DFT results

The reaction [C5H13O2Si]* + Ru(PhEt)(Et-chd) → [C5H13O2Si]Ru(PhEt)* + Et-chd (Ru(PhEt)(Et-chd) = (1-ethyl-1,4-cyclohexadiene)(ethylbenzene)ruthenium) at a full inhibitor layer of trimethoxy(propyl)silane (bound by Si(nPr)(OMe)3 + H* → SiC5H13O2* + CH4O; 2.8 per nm²) on amorphous SiO2 with 4.1 OH/nm² (1.45 nm² cell, gas at 10 Pa) was studied in transition-state theory on r²SCAN+rVV10 (remark: not checked against measurements; crowded by its periodic images; from a constrained structure, not a true saddle; one patch of a glass that a learned potential made; the constraint may raise the top; the slab has a lower form; the true top may be higher; with estimated vibrations), where its log10 of the net rate per site in s⁻¹ at 150 °C, for this reaction in the absence of competing ones equals -31.8, its log10 of the net rate per site in s⁻¹ at 250 °C, for this reaction in the absence of competing ones equals -26.1 and its log10 of the net rate per site in s⁻¹ at 350 °C, for this reaction in the absence of competing ones equals -22.3.
Within transition-state theory on rev-vdW-DF2//r²SCAN+rVV10, the reaction Hacac → acac* + H* (by O-H scission, opening one of the surface's Si-N bonds; Hacac = acetylacetone (enol)) on β-Si3N4(0001) with 6.0 OH and 6.0 NH per nm² (1.50 nm² cell, gas at 10 Pa) (remark: this method missed its lab check on sticking probabilities; the product can fall back, so it assumes a further step that takes 1 s; the slab has a lower form; with estimated vibrations) is found to have a log10 of the net rate per site in s⁻¹ at 150 °C, for this reaction in the absence of competing ones of -26.0, a log10 of the net rate per site in s⁻¹ at 250 °C, for this reaction in the absence of competing ones of -23.8, a log10 of the net rate per site in s⁻¹ at 350 °C, for this reaction in the absence of competing ones of -22.3 and a log10 of the net rate per site in s⁻¹ at 450 °C, for this reaction in the absence of competing ones of -21.2.
The reaction Hf(NMe2)4 → Hf(NMe2)3* + NMe2* (Hf(NMe2)4 = tetrakis(dimethylamido)hafnium) at a full inhibitor layer of 2,2,6,6-tetramethyl-3,5-heptanedione (enol) (bound by Hthd → C11H19O2* + ½ H2; 1.9 per nm²) on bare Ru(0001) slab (1.57 nm² cell, gas at 10 Pa) was studied in transition-state theory on rev-vdW-DF2//r²SCAN+rVV10 (remark: not checked against measurements; from a constrained structure, not a true saddle; the final products' energy is unknown; with estimated vibrations), where its log10 of the net rate per site in s⁻¹ at 150 °C, for this reaction in the absence of competing ones equals -60.8, its log10 of the net rate per site in s⁻¹ at 250 °C, for this reaction in the absence of competing ones equals -50.4 and its log10 of the net rate per site in s⁻¹ at 350 °C, for this reaction in the absence of competing ones equals -43.4.